DFT results

MEAM (force field) run on PdCo6 (space group C2/m) finished: atomic volume = 11.7 Å³ per atom